Computed values

Formula; Symmetry; Functional; Volume after relaxation with a machine learning potential [A^3/atom]; Formation energy from a machine learning potential at its own optimized geometries [eV/atom]; ΔE_MLIP vs. competing phases (all phases MLIP-relaxed) [meV per atom]
LaP2Sr; R-3m, No. 166; the learned potential PET-MAD, at its own relaxed structure and not DFT's; 28.62; -1.403; 136
ScSnTa; I4/mmm, No. 139; the learned potential PET-MAD, at its own relaxed structure and not DFT's; 21.64; -0.445; 30
TbPd2Bi; Fm-3m; the learned potential PET-OMat, at its own relaxed structure and not DFT's; 21.12; -0.706; 90
Ca3Ir2RuSn3; P-62m, No. 189; the learned potential PET-MAD, at its own relaxed structure and not DFT's; 21.43; -0.525; 88
BaAc2Bi4Te2; P4mm; the learned potential PET-MAD, at its own relaxed structure and not DFT's; 37.84; -1.158; 55
Ba5PtTe4; I4/m, No. 87; the learned potential PET-MAD, at its own relaxed structure and not DFT's; 41.54; -1.836; 82
Sc2Ti2ON3; R-3m; the learned potential PET-MAD, at its own relaxed structure and not DFT's; 10.31; -2.389; 31
IrPtGa2; P21; the learned potential PET-MAD, at its own relaxed structure and not DFT's; 14.64; -0.551; 32